1. Ru(0001) with one hcp-bound O atom per four top-layer Ru atoms (2×2 periodicity), Cl atom (in Cl3Si; bonded to Si, and to Ru of the surface; one of 4 alike) of the adsorbed product of the step Si2Cl6 → SiCl3* + SiCl3* (SiCl3 = trichlorosilyl), areal coverage of 0.99 per square nanometer: PBEsol ΔSCF on r²SCAN+rVV10 geometries (remark: not checked against measurements; the product may have lower forms) core-level Cl 2p3/2 binding-energy shift (relative to Cl bonded to Si in gaseous Si2Cl6, after adding the adsorbate-free surface's work function) -1.73 eV
2. Nb_3/TaC(100) (clean surface), lowest-energy structure found, unreacted with the surface: r²SCAN+rVV10 (remark: this method missed its lab check) binding energy per atom against isolated adatoms (positive if bound) 1.03 eV, energy to detach one atom as an isolated adatom 1.24 eV, energy per atom relative to the bulk metal 1.40 eV, binding energy per atom against free atoms (positive if bound) 5.36 eV
3. corundum (Al2O3), C substituting for Al, total magnetization (μB): 1 for q = +2, 0 for q = +1: HISS (remark: such barriers missed their lab check, and real ones can be far lower) classical capture barrier from the configuration-coordinate curves (hole capture at charge +1) 0.03 eV, Marcus capture barrier (hole capture at charge +1) 0.04 eV
4. amorphous oxide with a metal composition of In:Ga:Zn = 3:1:1, Ga atom (bonded to 4 O; to 5 O without the defect; 2.44 Å from the defect) at interstitial H (charge -1; as H on metal; nearest metals In at 1.7 Å, Ga at 2.4 Å, Ga at 2.9 Å, In at 2.9 Å and In at 3.2 Å): LAK on r²SCAN geometries (remark: such values missed their lab check; a learned potential made the glass; usually not the lowest form at this charge) quadrupole coupling C_Q of ⁷¹Ga 29.2 MHz